transition-state theory on rev-vdW-DF2//r2SCAN+rVV10 (no better than guessing on published processes) run on TiN(111), with a full layer of O in the places of the next N, and H on one O in three versus amorphous SiO2 with 4.1 OH per nm², initial uptake of MoCl5 after the inhibitor trimethoxy(propyl)silane (100 Pa; a full layer wherever it stays), precursor at 10 Pa (remark: this method missed its lab check on sticking probabilities; first steps on ideal surfaces, not a film's selectivity; one patch of a glass that a learned potential made; the slab has a lower form; this approach missed its lab check on selectivity; uptake on SiO2 may be too low; uptake on oxidised TiN is rough) finished: log10 of the uptake rate on oxidised TiN over that on SiO2 (250 °C) = 2.0, log10 of the uptake rate on oxidised TiN over that on SiO2 (400 °C) = 2.5, log10 of the uptake rate on oxidised TiN over that on SiO2 (550 °C) = 2.8